HSE06 ΔSCF on r²SCAN geometries run on amorphous In-Zn-O with In:Zn = 5:1, O atom (neighbours In at 2.10 Å (which has 5 O), In at 2.14 Å (5 O), In at 2.20 Å (5 O), In at 2.55 Å (7 O)), pristine structure from quench run 3 (remark: not checked against measurements; a learned potential made the glass) finished: O 1s chemical shift in binding energy, referenced to the average of all O sites in the defect-free film = 0.11 eV
HSE06 ΔSCF run on SiO2 on Si0.75Ge0.25(110) strained to Si, O atom (bonded to 2 Si at 1.60 to 1.67 Å with an angle of 140°; 3.3 Å from the defect's centre; 0.4 Å into the amorphous SiO2 from the interface) at a Si dangling bond (backed by three Si, a centre of the Pb family) (charge -1; 0.6 Å into the Si0.75Ge0.25 from the interface) in a stack (remark: atoms' shifts narrowly missed their lab check; one small model of the interface) finished: ΔEB(O 1s) referenced to the average line position inside the a-SiO2 layer without the defect = -1.55 eV
r²SCAN ΔSCF run on amorphous In-Zn-O with In:Zn = 2:1, O atom (neighbours In at 2.13 Å (which has 6 O), In at 2.17 Å (6 O), In at 2.17 Å (5 O); 2.62 Å from the defect) at an O vacancy holding two H (charge 0; as two H on metals; the missing O was bonded to 2 In and 2 Zn; nearest metals Zn at 2.1 Å, In at 2.3 Å, In at 2.5 Å, In at 3.0 Å and Zn at 3.3 Å) (remark: not checked against measurements; a learned potential made the glass; includes a lasting rearrangement of the glass) finished: O 1s chemical shift in binding energy, referenced to the average of all O sites in the defect-free film = -0.85 eV
r²SCAN ΔSCF run on amorphous In-Zn-O with In:Zn = 1:1, O atom (neighbours Zn at 2.02 Å (which has 5 O), Zn at 2.05 Å (5 O), In at 2.23 Å (5 O), In at 2.31 Å (6 O); 2.51 Å from the defect) at an O vacancy with one H 2.0 Å away (charge -1; as H on metal; the missing O was bonded to 3 In and 1 Zn; the metals nearest to the vacant site are Zn at 1.5 Å, In at 2.0 Å, In at 2.3 Å, In at 2.8 Å and In at 3.0 Å) (remark: not checked against measurements; a learned potential made the glass; it may ionize in a larger cell; metals trap two of the electrons, and in HSE06 such forms are almost never as stable as charge +1; without the cell's charged background, about 0.2 eV higher per unit of positive charge) finished: O 1s chemical shift in binding energy, referenced to the average of all O sites in the defect-free film = -1.07 eV
PBEsol ΔSCF on r²SCAN+rVV10 geometries run on hydroxylated α-Al2O3(0001), with 15.3 bridging OH per nm², O atom (in C3NiO3; bonded to C; one of 3 alike) of the adsorbed product of the step Ni(CO)4 → Ni(CO)3* + CO, coverage 0.73 per nm² (remark: not checked against measurements; the product may have lower forms; less sure, as electrons probably drifted into a level that the hole pulls down) finished: O 1s XPS chemical shift referenced to the O atom bonded to C in the free Ni(CO)4 molecule = -2.17 eV
HSE06 ΔSCF run on HfO2 on InGa3Zn2O8 (both amorphous), O atom (bonded to 1 Zn at 2.08 Å, 1 Hf at 2.15 Å and 1 In at 2.20 Å; 4.5 Å from the defect's centre; 1.9 Å into the amorphous InGa3Zn2O8 from the interface) at an O vacancy (charge +2; 2.0 Å into the amorphous HfO2 from the interface) in a stack (remark: atoms' shifts narrowly missed their lab check; one small model of the interface) finished: ΔBE (O 1s, same atom, with defect minus without) = 0.62 eV
HSE06 ΔSCF on r²SCAN geometries run on amorphous In-Ga oxide (In:Ga = 2:1), O atom (neighbours Ga at 1.96 Å (which has 5 O), In at 2.11 Å (5 O), In at 2.19 Å (5 O); 2.8 Å from the defect) at an O vacancy holding one H (charge +1; as H on metal; the missing O was bonded to 2 In and 1 Ga; nearest metals Ga at 1.9 Å, In at 2.1 Å, In at 2.4 Å, Ga at 3.0 Å and In at 3.1 Å) (remark: not checked against measurements; a learned potential made the glass; without the cell's charged background, about 0.2 eV higher per unit of positive charge) finished: O 1s chemical shift in binding energy, referenced to the average of all O sites in the defect-free film = -0.32 eV
PBEsol ΔSCF on HSE06 geometries run on HfSiO4 layer on the (001) surface of silicon, O atom (bonded to 2 Si at 1.60 to 1.68 Å with an angle of 137°; 1.6 Å from the defect's centre; 0.2 Å into the Si from the interface) at a Si dangling bond (backed by two Si and one O) (charge +1; 1.1 Å into the Si from the interface) in a stack (remark: atoms' shifts narrowly missed their lab check; one small model of the interface) finished: ΔBE (O 1s, same atom, with defect minus without) = 0.28 eV, initial-state contribution to the O 1s core-level shift relative to the same atom without the defect = 0.53 eV, final-state (screening) contribution to the O 1s binding energy shift relative to the same atom in the defect-free structure = -0.25 eV
r²SCAN ΔSCF on HSE06 geometries run on SiO2 on (1-100)-oriented GaN, O atom (bonded to 2 Si at 1.59 to 1.65 Å with an angle of 129°; 3.9 Å from the defect's centre; 3.3 Å into the amorphous SiO2 from the interface) at an N vacancy (charge +3; 0.6 Å into the GaN from the interface) in a stack (remark: atoms' shifts narrowly missed their lab check; one small model of the interface; includes a wider rearrangement of the stack; atoms move off their sites; not converged with the cell's size) finished: ΔEB(O 1s) referenced to the average line position inside the a-SiO2 layer without the defect = 3.04 eV
HSE06 ΔSCF on r²SCAN+rVV10 geometries run on hydroxyl-covered hexagonal La2O3(0001) bearing 10.0 OH groups per square nanometer, surface O atom (bonded to H and 2 La; 0.2 Å above the adsorbate-free surface's top heavy atom) beside reacted F2 (split into 2 × F (on La)), surface concentration Γ = 0.83 nm⁻² (remark: its lab check passed, but had no case like this; one of several forms of this termination; the surface is metastable, as it has a lower form; the substrate's O line converged slowly; other products may be lower; a little less sure, as it converged slowly) finished: O 1s CLS relative to the substrate component = 2.18 eV
PBEsol ΔSCF on HSE06 geometries run on o-Hf0.5Zr0.5O2(100) on a-SiO2, O atom (bonded to 1 Si at 1.60 Å and 1 Hf at 2.03 Å with an angle of 100°; 4.4 Å from the defect's centre; 0.7 Å into the amorphous SiO2 from the interface) at an O vacancy (charge 0; 0.6 Å into the amorphous SiO2 from the interface) in a stack (remark: atoms' shifts narrowly missed their lab check; one small model of the interface; the alloy is an ordered stand-in; includes a wider rearrangement of the stack) finished: ΔBE (O 1s, same atom, with defect minus without) = 0.01 eV, initial-state contribution to the O 1s core-level shift relative to the same atom without the defect = 0.10 eV, final-state (screening) contribution to the O 1s binding energy shift relative to the same atom in the defect-free structure = -0.09 eV
r²SCAN ΔSCF run on amorphous In-Zn-O with In:Zn = 1:2, hydroxyl's O at interstitial H (charge +1) (remark: a learned potential made the glass; without the cell's charged background, about 0.2 eV higher per unit of positive charge; some sites aren't minima in HSE06; some sites include a lasting rearrangement of the glass) finished: mean O 1s core-level binding-energy shift over the 6 sites bonded to 3 Zn (relative to the O mean in the defect-free film) = 1.56 eV